{"formula": "Cu2MgSnTe4", "sg": "I-42m", "case": "point defect Li_i", "xc": "a hydrogen-like model (on r²SCAN+rVV10's band mass)", "remark": "a hydrogen-like estimate", "depth of the donor charge transition level from the CBM [eV]": 0.03, "deepest defect energy level (above the VBM or below the CBM, whichever is closer) [eV]": 0.03}
{"formula": "Ba4OP2", "sg": "Cmce", "xc": "DFT-HSE06", "calculated energy band gap [eV]": 1.6}
{"formula": "ε-VO(PO4)", "sg": "Cc", "xc": "DFT-HSE06", "calculated minimum direct band gap [eV]": 3.33}
{"formula": "Co3Ta", "sg": "R-3m", "xc": "DFT-r2SCAN", "site magnetic moment (max.) [μ_B]": 0.99, "magnetization [T]": 0.46, "modulus of the electron spin polarization P(EF) [%]": 91, "energetic preference for ferromagnetism over the lowest-lying alternative ordering [meV per magnetic atom]": 14}
{"formula": "BNZr4", "sg": "Imma", "xc": "DFT-r2SCAN", "shear modulus [GPa]": 63, "elastic modulus [GPa]": 163}
{"formula": "CsF8LiU (100) surface", "sg": "I-4", "xc": "DFT-r2SCAN", "surface energy [J/m^2]": 0.2}
{"formula": "Rh5Sn3", "sg": "Pbam", "xc": "DFT-r2SCAN", "formation energy from the elements [eV/atom]": -0.4}
{"formula": "Ge3S4Sr", "sg": "Pm", "xc": "r²SCAN+rVV10", "bulk modulus [GPa]": 44}
{"formula": "CoGa3N20O56 (110) surface", "sg": "C2", "case": "no spin", "xc": "r²SCAN+rVV10", "remark": "may be polar", "surface energy [J/m^2]": 0.2}
{"formula": "GaLiMg6O8 (210) surface", "sg": "Fm-3m", "xc": "DFT-r2SCAN", "surface energy [J/m^2]": 1.7}
{"formula": "In7La24O48Y", "sg": "Cm", "xc": "r²SCANh", "calculated band gap including spin-orbit coupling [eV]": 4.14, "D_calc [g/cm^3]": 6.32, "formation energy with respect to competing phases [meV per atom]": 37}
{"formula": "Co7Fe9 (210) surface", "sg": "Pm-3m", "xc": "DFT-r2SCAN", "surface energy [J/m^2]": 2.9}
{"formula": "FeGeNb", "sg": "P-62m", "xc": "DFT-r2SCAN", "D_calc [g/cm^3]": 8.36, "formation energy with respect to competing phases [meV per atom]": 19, "cohesion energy [eV/atom]": 5.34, "DOS at the Fermi level [per eV per atom]": 0.52}
{"formula": "CaMg2Sb2 (10-11) surface", "sg": "P-3m1", "xc": "r²SCAN+rVV10", "semilocal EA [eV]": 2.70, "ionization potential (semilocal DFT) [eV]": 3.84}
{"formula": "Ga20MoO48Sc11", "sg": "F222", "xc": "DFT-r2SCAN", "remark": "the magnetic order is undecided", "site magnetic moment (max.) [μ_B]": 0.65, "magnetization [T]": 0.01, "energetic preference for ferromagnetism over the lowest-lying alternative ordering [meV per magnetic atom]": 0.0}
{"formula": "Ba2CaO6Pt3", "sg": "Fmmm", "xc": "DFT-HSE06", "calculated minimum direct band gap [eV]": 2.30}
{"formula": "2H-MoSSe", "sg": "P6_3mc", "xc": "optB86b-vdW", "sliding energy barrier [meV/Å^2]": 2.75, "sliding barrier ΔE_slide (larger value if there are two inequivalent gaps) [meV/Å^2]": 2.75}
{"formula": "Ga9Ir3Sm2 (001) surface", "sg": "Cmcm", "xc": "DFT-r2SCAN", "surface energy [J/m^2]": 1.4}
{"formula": "Pr2Ni2Au", "sg": "Cmmm", "xc": "DFT-r2SCAN", "formation energy from the elements [eV/atom]": -0.5}
{"formula": "LaRu4Sb12 (110) surface", "sg": "Im-3", "xc": "DFT-r2SCAN", "surface energy [J/m^2]": 1.1}
{"formula": "Bi15ScZr8O40", "sg": "P1", "xc": "r²SCANh", "formation energy from the elements [eV/atom]": -2.2}
{"formula": "Al4Ba7Sb9", "sg": "Pmmn", "xc": "r²SCAN+rVV10", "bulk modulus [GPa]": 35}
{"formula": "B90Hf44Pt", "sg": "Cmmm", "xc": "DFT-PBEsol", "D_calc [g/cm^3]": 11.40, "formation energy with respect to competing phases [meV per atom]": 22, "DOS at the Fermi level [per eV per atom]": 0.10}
{"formula": "BeCd3Te4", "sg": "P-43m", "case": "elements: metals", "xc": "DFT-r2SCAN", "energy cost of the most favourable interchange of two atoms of different species [eV]": 0.00}
{"formula": "Mn3O12Se4", "sg": "P-1", "xc": "r²SCAN+U+rVV10", "average volume per atom [A^3/atom]": 14}
{"formula": "BiAl(BO3)2", "sg": "C2", "xc": "DD-r²SCANH with spin-orbit coupling", "calculated energy band gap [eV]": 6.9}
{"formula": "GaNiY2", "sg": "P2_1/m", "xc": "r²SCAN+rVV10", "bulk modulus [GPa]": 72}
{"formula": "ZrRuH3", "sg": "Cmcm", "case": "(010) surface", "xc": "r²SCAN+rVV10", "surface energy [J/m^2]": 1.1}
{"formula": "Cd7Te8Zn", "sg": "F-43m", "case": "point defect Mg_i", "xc": "a hydrogen-like model (on r²SCAN+rVV10's band mass)", "remark": "a hydrogen-like estimate", "depth of the donor charge transition level from the CBM [eV]": 0.01, "deepest defect energy level (above the VBM or below the CBM, whichever is closer) [eV]": 0.06}
{"formula": "CdMg2Se3 (110) surface", "sg": "Cmc2_1", "xc": "r²SCAN+rVV10", "IP [eV]": 6.5}
{"formula": "Nb7Zn6", "sg": "R-3m", "case": "(01-12) surface", "xc": "DFT-r2SCAN", "surface energy [J/m^2]": 2.0}
{"formula": "S32TaTi15 (10-11) surface", "sg": "R-3m", "xc": "DFT-r2SCAN", "surface energy [J/m^2]": 0.4}